Simulation summary

Compound; Symmetry; System; Theory; Remark; Result
surface reaction CCCHCHCC_ads → CCHCHCC_ads + C_ads at the Al/Ni-terminated (110) surface of NiAl; -; -; r2SCAN+rVV10//rev-vdW-DF2; the same calculation in rev-vdW-DF2 missed its lab check; reaction barrier measured from the adsorbed reactant 1.88 eV
a free-standing (112) film of 10 cation layers cut from anatase (I41/amd) TiO2; -; bare; r2SCAN on r2SCAN+rVV10 geometries; not checked against measurements; "γ_surf (mean of both faces) 0.99 J m-2; magnitude of the vacuum-level offset between the two faces 0.01 eV"
an isolated pair of neutral Ba and Tl atoms; -; lowest electronic state found, head-on collision, by centre-of-mass energy; scalar-relativistic r2SCAN; not checked against measurements; "closest-approach distance at 300 eV 1.053 angstrom; closest-approach distance at 1000 eV 0.790 angstrom; closest-approach distance at 3000 eV 0.580 angstrom"
scandium aluminum nitride (ScAl7N8); Cm; H dopant on a N site, an ordered alloy, on the 4b site with 3 Al + 1 Sc neighbours at a mean 1.91 Å; HSE06 hybrid DFT; -; "distance between H and its nearest neighbor Al in the +2 charge state 1.94 angstrom; H off-site displacement, q = +2 0.24 angstrom; distance between H and its nearest neighbor Al in the +1 charge state 1.79 angstrom; H off-site displacement, q = +1 0.66 angstrom; distance between H and its nearest neighbor Al in the 0 charge state 1.72 angstrom; H off-site displacement, q = 0 1.30 angstrom"
gaseous SiF(OiPr); -; name: fluoro(isopropoxo)silicon; ωB97M-V//ωB97X-D3(BJ); "not checked against measurements; the ion is at best metastable"; electron affinity E(optimized neutral) − E(optimized anion) -0.10 eV
amorphous GaZnO_x (Ga/Zn = 1/1); -; "Ga atom (neighbours O at 1.87, 1.88, 1.98 and 2.04 Å; nearest metal Ga at 2.80 Å; 1.64 Å from the defect) at an O vacancy (charge +1; the missing O was bonded to 1 Ga and 2 Zn; nearest metals Ga at 1.6 Å, Zn at 1.9 Å, Zn at 1.9 Å, Zn at 3.4 Å and Zn at 3.5 Å)"; LAK on r2SCAN geometries; "not checked against measurements; a learned potential made the glass; the isotropic part lacks core polarization; this form is never the stable one in HSE06"; "A_iso(⁶⁹Ga) 639 MHz; smallest-magnitude principal value of the ⁶⁹Ga hyperfine tensor 610 MHz; intermediate-magnitude principal component of the gallium-69 hyperfine interaction 612 MHz; largest-magnitude principal value of the ⁶⁹Ga hyperfine tensor 694 MHz"
wurtzite AlN; P63mc; As on Al's site, neutral; GGA-PBEsol; -; "As–N interatomic distance (3 closest N neighbours) 1.95 angstrom; longitudinal force constant Φ_L(As–N) for the 3 N atoms nearest to As 8.3 eV/Å²; interatomic distance r(As–N) to the 4th closest N atom 2.63 angstrom; As–N stretching force constant for the 4th nearest N atom 0.4 eV/Å²"
reaction Ir(EtCp)(cod)* → Ir(cyclo[C(CHCH3)CHCHCHCH])(cod)* + H* on Ir(111) precovered with 7.4 O per nm²; -; 1.61 nm² cell, cod: 1,5-cyclooctadiene; rev-vdW-DF2; this method missed its lab check on clean surfaces' barriers; transition-state level on the energy profile, with the gas-phase reactant as zero -0.06 eV
MgCl2(10-14); -; reaction Mg(py)2* + 2 Cl* → Mg vacancy + MgCl2(py)2(g) (py = pyridine) at a top Mg atom (originally bonded to 5 Cl), 1.56 nm² cell; rev-vdW-DF2//r2SCAN+rVV10; "not checked against measurements; a state may be metastable"; etch product desorption energy 1.96 eV
H-terminated Si(111) (one H per surface Si atom); -; etch step (*Si)SiH2Cl + HCl(g) → *SiH + SiH2Cl2(g) (HCl breaking the last Si-Si back bond), 1.15 nm² cell; r2SCAN+rVV10; -; "difference in outward supercell dipole between the transition state and the starting surface (TS minus surface) -0.31 e Å; transition-state Hirshfeld charge of the reacting chlorine atom -0.22 e; transition-state Hirshfeld charge of the reacting hydrogen atom -0.02 e; Δμ per cell along the outward normal (final minus initial surface, any gaseous product removed) 0.10 e Å"
bare tungsten(110); -; "reaction HfCp(NMe2)3 → C11H22HfN3* + H* (by C-H scission; HfCp(NMe2)3 = (cyclopentadienyl)tris(dimethylamido)hafnium) at a full inhibitor layer of octylphosphonic acid (bound by OctPO3H2 → PC8H18O3* + ½ H2; 5.4 per nm²), 1.48 nm² cell, gas at 10 Pa"; transition-state theory on optB88-vdW//r2SCAN+rVV10; "not checked against measurements; a surface atom is drawn up, over an unknown barrier; from a constrained structure, not a true saddle; the final products' energy is unknown; with estimated vibrations"; "log10 of the net rate per site in s⁻¹ at 150 °C, ignoring competing reactions -129.1; log10 of the net rate per site in s⁻¹ at 250 °C, ignoring competing reactions -105.8; log10 of the net rate per site in s⁻¹ at 350 °C, ignoring competing reactions -90.0"
gaseous HfCl2(OH); -; name: dichloro(hydroxo)hafnium; CCSD(T)//ωB97X-D3(BJ); not checked against measurements; "vertical IE 7.58 eV; adiabatic ionization energy 7.37 eV; EA (vertical) 1.05 eV; electron affinity E(optimized neutral) − E(optimized anion) 1.17 eV; anion VDE 1.46 eV"
a free-standing (111) film of 8 cation layers cut from polar orthorhombic (Pca21) HfO2; -; polar axis c, with 1 × (F⁻ added on the positive face and O replaced by F on the negative face) per 45 Å² cell; r2SCAN+rVV10; "not checked against measurements; the k-mesh can miss a band edge"; "bulk-referenced electron affinity (positive polarization face) 3.06 eV; electron affinity (EA) based on the bulk conduction band edge, on the face with negative polarisation charge 2.21 eV"
hR6-CaSi2; -; -; GGA-PBEsol; not checked against measurements; "electron-phonon coupling constant λ 0.197; transport electron-phonon coupling constant λ_tr along a 0.210; transport electron-phonon coupling strength λ_tr for current along c 0.157; logarithmic mean phonon energy, ω_log 23.6 meV"
substitutional Mg on an Ga site with added H near the amorphous HfO2/amorphous InGa3Zn2O8 interface; -; 2.9 Å into the amorphous InGa3Zn2O8 from interface 1; HSE06 hybrid DFT; one site in one model; net spin polarization N↑ − N↓ in charge state 0 0.00 μB
Al_Ti in TiSi2(111) (C54 phase, Si-terminated, site depth 4.7 Å); -; axes a < b < c; r2SCAN+rVV10 on rescaled rev-vdW-DF2 geometries; "the same calculation in rev-vdW-DF2 missed its lab check on pure metals; the clean surface is partly reconstructed"; ΔE_sub (Al from Al(s), Ti to Ti(s)) 3.13 eV
a-SiO2 slab with 4.1 surface OH per nm²; -; "reaction O-H* + RuO4 → O-RuO3(OH)* at a full inhibitor layer of acetic acid (bound by AcOH + OH* → C2H3O2* + H2O; 3.4 per nm²), less one molecule per cell,, 1.45 nm² cell"; rev-vdW-DF2//r2SCAN+rVV10; "not checked against measurements; one patch of a glass that a learned potential made; the slab has a lower form"; "E_TS relative to the separated reactants 0.89 eV; E_a from the adsorbed state 1.27 eV; change in transition-state energy on inhibition, inhibited minus uninhibited, most favourable site on each surface 0.18 eV; reaction energy from the separated reactants to the adsorbed products 0.68 eV"
amorphous InGaZnO_x (In/Ga/Zn molar ratio 4/1/1); -; "O atom (bonded to 2 In and 1 Ga; 2.79 Å from the defect) at an O vacancy holding one H (charge +1; as H on metal; the missing O was bonded to 3 In and 1 Ga; nearest metals In at 2.2 Å, In at 2.2 Å, In at 2.3 Å, Ga at 2.4 Å and In at 3.1 Å)"; r2SCAN meta-GGA; "not checked against measurements; a learned potential made the glass; without the cell's charged background, about 0.2 eV higher per unit of positive charge; with the core hole its sign may differ"; "initial-state O 1s binding energy relative to the average for oxygen in the defect-free film 0.56 eV; initial-state O 1s core-level binding energy shift relative to the same atom in the defect-free structure 0.39 eV"
Al; Fm-3m; cleavage along a (111) plane doped with As at Al sites, 3.63 As per nm² or 1 per 4 primitive cells of the plane, neutral cell, cut between atomic planes 2.30 Å apart; r2SCAN meta-GGA; -; "cohesive stress at a rigid separation of 0.25 Å 8.52 GPa; cohesive stress at a rigid separation of 0.45 Å 10.7 GPa; cohesive stress at a rigid separation of 0.49 Å 10.7 GPa; cohesive stress at a rigid separation of 0.65 Å 10.2 GPa; cohesive stress at a rigid separation of 0.9 Å 8.32 GPa; cohesive stress at a rigid separation of 1.4 Å 5.08 GPa"
a-In-Ga-Zn-O (In:Ga:Zn = 5:1:6) containing an H_i defect; -; mean over 7 sites with 1 In + 2 Zn around the hydroxyl's O, Fermi level at the conduction band minimum, against ½H2; HSE06 hybrid DFT; "a learned potential made the glass; not checked against measurements"; defect formation energy, q = +1 -1.01 eV
TiN(100), initially unterminated, after 1.4 N/nm² were exchanged for 3 Cl each; -; 0.71 nm² cell; r2SCAN+rVV10; from a provisional projection; "average Ti-N back-bond ICOHP before surface modification (bonds that stay intact, surface Ti that receives 1 added Cl) -3.54 eV; average Ti-N back-bond ICOHP after surface modification (unbroken bonds, surface Ti with 1 added Cl) -3.49 eV"
gas-phase reaction WCl5(NH3) → WCl5 + NH3; -; -; a collision-limit estimate on r2SCAN-D4//PBE0-D3(BJ); "not checked against measurements; spin-orbit coupling is treated only roughly"; "upper-limit estimate of log10(k_∞ / s⁻¹) at T = 200 °C 4.6; upper-limit estimate of log10(k_∞ / s⁻¹) at T = 300 °C 6.7; upper-limit estimate of log10(k_∞ / s⁻¹) at T = 400 °C 8.2"
erbium-doped ZrO2, monoclinic P21/c polymorph, 18.8% cation-site substitution, 4.69% of O sites vacant as compensation; -; stress-free, one quasi-random Zr26Er6O61 cell; DFT-LDA; -; "mean static dielectric constant at fixed strain 18.3; lowest eigenvalue of the clamped static dielectric tensor 16.3; second-largest principal static permittivity at constant strain 18.7; largest principal static ε_r at constant strain 20.0"
thermal ALD recipe for NiSi2 on silicon-terminated NiSi2(111) with NiCl2·TMEDA dosed before SiH3Cl; -; doses: 10 Pa for 2 s then 100 Pa for 10 s, with 5 s purges, tmeda: tetramethylethylenediamine; a mean-field microkinetic model on optB88-vdW//rev-vdW-DF2 (worse than guessing on published processes); "this model missed its lab check; growth from the precursor alone may be false; the model has no sink for the precursor's carbon, so any that stays limits growth; some by-products' volatility is assumed; saturation is unsure, as dense layers rebuild the surface; no growth of NiSi2; that may be false, as this functional puts deposition too far uphill; not yet steady"; "net Ni deposition per ALD cycle at 100 °C 0.0069 atoms/nm²; net Si deposition per ALD cycle at 100 °C 0.00 atoms/nm²"
bare amorphous InGaZnO4 substrate; -; "surface Ga atom (bonded to 3 O, and to N of the adsorbate; 1.8 Å below the adsorbate-free surface's top heavy atom) beside reacted Ta(NMe2)5 (split into C8H24N4Ta (on Ga and O) and C2H6N (on Ga)), coverage 0.86 per nm²"; r2SCAN on r2SCAN+rVV10 geometries; "one small patch, and a learned potential made the glass; other products may be lower"; "initial-state Bader charge of Ga (no core hole) 1.84 e; Bader charge of Ga with the core hole (hole charge included) 2.21 e"
dissociation of gas-phase PtBr4⁺ into PtBr3⁺ and Br; -; -; ωB97M-V//ωB97X-D3(BJ); "not checked against measurements; a ground state's spin is unsure"; dissociation energy D_0 1.60 eV
monoclinic ZrO2; -; Cu dopant on a Zr site, charge 0, spin 1/2, about C1 symmetry, nucleus: Zr with 7 O at 2.08 to 2.18 Å, 2.08 Å from the atom with the most spin; HSE06 hybrid DFT; "hardly checked against measurements for such a metal; the isotropic part is numerically unsure by about 3 MHz; the isotropic part lacks core polarization"; "smallest-magnitude principal value of the ⁹¹Zr hyperfine tensor 12.9 MHz; zirconium-91 principal hyperfine coupling (intermediate in magnitude) 13.9 MHz; largest-magnitude principal value of the ⁹¹Zr hyperfine tensor 14.7 MHz"
nitrided SiO2 on Si(110); -; mean line of the regular Si atoms inside the amorphous SiO2 in a stack; PBEsol on HSE06 geometries; "one small model of the interface; the frozen core made Si's shifts 12% too large in test molecules"; standard deviation of per-atom Si 2p shifts in the initial-state approximation 0.15 eV
Ca-Ti co-doped wurtzite AlN with 8.33% Ca and 8.33% Ti on the cation sites; -; (0001) film at +2% biaxial strain, one quasi-random Al40Ca4Ti4N48 cell; GGA-PBEsol; not checked against measurements; longitudinal bulk acoustic wave velocity along the c axis, open circuit 9.13 km/s
4H-SiC(0001) surface with each topmost Si atom capped by one H atom; -; "surface Si atom (bonded to 3 C, and to F of the adsorbate; 0.1 Å below the adsorbate-free surface's top heavy atom) beside reacted XeF2 (split into Xe (with no bond to the surface), HF (with H from the slab, with no bond to the surface) and F (on Si)), coverage 1.02 per nm²"; r2SCAN on r2SCAN+rVV10 geometries; other products may be lower; "initial-state Bader charge of Si (no core hole) 2.90 e; Bader charge of Si with the core hole (hole charge included) 2.11 e"
gaseous InH2(AsH3); -; name: (arsine)dihydridoindium; ωB97X-D3(BJ); -; "net Hirshfeld charge on the In atom 0.12 e; Hirshfeld atomic charge of each terminal H bound to the In centre -0.16 e; Hirshfeld charge on the arsine ligand 0.20 e; integrated spin density on the In atom (Hirshfeld partitioning) 0.75; Hirshfeld spin on each terminal H bound directly to the central In 0.08; Hirshfeld spin population on the arsine ligand 0.09"
Si3Ge (P-4m2) with As on 0.694% of the Si sites (2.5×10²⁰ cm⁻³); -; ordered alloy, periodic array of neutral dopants, site beside 2 Si and 2 Ge, at the undoped r2SCAN lattice, site symmetry mm2, no spin-orbit coupling; TASK on r2SCAN geometries; "not checked against measurements; another form is close in energy, and other methods may prefer it"; "energy of the conduction valley at 0.33 of the way from Γ to Z relative to the band edge (undoped host) 0.254 eV; change on doping in the energy of the conduction valley at 0.33 of the way from Γ to Z relative to the band edge -0.009 eV"